Task: estimate the r²SCAN+rVV10 with HSE06 band edges result for Tm vacancy in Na3Tm2InSe6 in C2/m (remark: further charges may be stable; 4f levels left out).
Answer: trap level E$_{t}$ − E$_{v}$ (3+/2+) 0.30 eV, trap depth E$_{c}$ − E$_{t}$ (3+/2+) 1.90 eV, trap level E$_{t}$ − E$_{v}$ (2+/1+) 0.36 eV, trap depth E$_{c}$ − E$_{t}$ (2+/1+) 1.85 eV, trap level E$_{t}$ − E$_{v}$ (1+/2-) 0.99 eV and trap depth E$_{c}$ − E$_{t}$ (1+/2-) 1.21 eV

Q: What does HSE06 give for the point defect H$_{\mathrm{i}}$ in BaAgScSe$_{3}$ in No. 11?
A: The trap level E$_{t}$ − E$_{v}$ (1+/1-) is 0.95 eV and the trap depth E$_{c}$ − E$_{t}$ (1+/1-) is 0.47 eV.

Q: What does HSE06 give for the point defect C$_{\mathrm{O}}$ in Ge(TeO$_{3}$)$_{2}$ in No. 14 (4e Wyckoff site, (x, y, z) = (0.29, 0.15, 0.99))?
A: The trap level E$_{t}$ − E$_{v}$ (4+/2+) is 1.87 eV, the trap depth E$_{c}$ − E$_{t}$ (4+/2+) is 3.51 eV, the trap level E$_{t}$ − E$_{v}$ (2+/1+) is 2.90 eV, the trap depth E$_{c}$ − E$_{t}$ (2+/1+) is 2.48 eV, the trap level E$_{t}$ − E$_{v}$ (1-/2-) is 3.21 eV and the trap depth E$_{c}$ − E$_{t}$ (1-/2-) is 2.17 eV.

Q: What does r²SCAN+rVV10 with HSE06 band edges give for interstitial H in Ta2Sb2S7 in Imm2 (remark: further charges may be stable)?
A: The trap level E$_{t}$ − E$_{v}$ (1+/1-) is 0.57 eV and the trap depth E$_{c}$ − E$_{t}$ (1+/1-) is 0.08 eV.

Q: What does HSE06 give for the point defect N$_{\mathrm{Te}}$ in In$_{2}$Te$_{2}$Se in No. 9 (Wyckoff site 4a, x = 0.15, y = 0.28, z = 0.9) (remark: further charges may be stable)?
A: The trap level E$_{t}$ − E$_{v}$ (0/1-) is 0.29 eV and the trap depth E$_{c}$ − E$_{t}$ (0/1-) is 1.40 eV.

Q: What does DD-RSH-CAM give for the point defect Cd$_{\mathrm{Mg}}$ in MgCd$_{2}$S$_{3}$ in No. 44 (remark: further charges may be stable)?
A: The trap level E$_{t}$ − E$_{v}$ (2+/0) is 0.38 eV and the trap depth E$_{c}$ − E$_{t}$ (2+/0) is 3.12 eV.

Q: What does DD-RSH-CAM give for the point defect H$_{\mathrm{i}}$ in CsCuS$_{4}$ in No. 19?
A: The trap level E$_{t}$ − E$_{v}$ (1+/0) is 1.09 eV, the trap depth E$_{c}$ − E$_{t}$ (1+/0) is 2.57 eV, the trap level E$_{t}$ − E$_{v}$ (0/1-) is 1.72 eV and the trap depth E$_{c}$ − E$_{t}$ (0/1-) is 1.93 eV.

Task: estimate the r²SCAN with HSE06 band edges result for the point defect Na$_{\mathrm{Lu}}$ in Na$_{2}$LuMoO$_{4}$(PO$_{4}$) in No. 73 (remark: further charges may be stable).
Answer: trap level E$_{t}$ − E$_{v}$ (1-/2-) 2.33 eV and trap depth E$_{c}$ − E$_{t}$ (1-/2-) 3.38 eV